First-principles data

| Crystal | System | Method | Remark | Result |
|---|---|---|---|---|
| gas-phase dissociative electron attachment e⁻ + GaCl2(NHtBu) → GaCl2⁻ + NHtBu | - | PBE0-D3(BJ)//ωB97X-D3(BJ) | not checked against measurements | 0 K thermochemical limit for the reaction 0.34 eV |
| (2,4-dimethylpentadienyl)(ethylcyclopentadienyl)ruthenium adsorbed on bare Cu2O(111) | coverage 0.81 per nm², intact | rev-vdW-DF2//r2SCAN+rVV10 | not checked against measurements; the surface is metastable, as it has a lower form | adsorption energy E_ads (negative = exothermic) -1.39 eV |
| otherwise H-passivated Si(110) surface | reaction Ge2H6(g) → Ge2H5* + H* (dissociative adsorption) at two bonded surface atoms (bare Si and bare Si), 1.25 nm² cell | HSE06-D3(BJ)//r2SCAN+rVV10 with a CCSD(T) cluster correction | r2SCAN+rVV10 missed its lab check on barriers | ΔE‡ (from the adsorbed state) 0.58 eV; energy of the transition state above the separated reactants 0.05 eV; energetic span δE, max(Ej − Ei) with state j after state i 0.58 eV |
| gas-phase dissociation InMe2(vinyl)⁻ → InMe2 + C2H3⁻ | - | ωB97M-V//ωB97X-D3(BJ) | not checked against measurements | dissociation energy at 0 K 2.71 eV |